{"compound": "GeNBr", "system": "sheet, constrained to the SnNBr lattice", "method": "HSE06@PBE", "electron affinity [eV]": 6.1}